At the DFT (r2SCAN) level, Sr<sub>5</sub>Ge<sub>2</sub>Bi (I4/mcm) (remark: the magnetic order is undecided) shows a largest local moment of 0.05 μB, a magnetization of 0.04 T and a magnitude of the spin polarization at the Fermi level of 41 %.

At the DFT (r2SCAN) level, BaPtGaSn2 (I4mm) shows a crystallographic density D<sub>x</sub> of 8.38 g cm⁻³, a signed distance to the hull of all other phases (positive above) of -8 meV/atom and a total DOS at the Fermi energy of 0.30 per eV per atom.

According to r²SCAN+U, Sr<sub>2</sub>CuP<sub>2</sub>O<sub>8</sub> (C2/m) has a shear modulus of 31 GPa and a Young modulus of 82 GPa.

According to DFT (r2SCAN), TaYC<sub>2</sub> (R-3m) has a calculated VBM–CBM gap of 0.00 eV.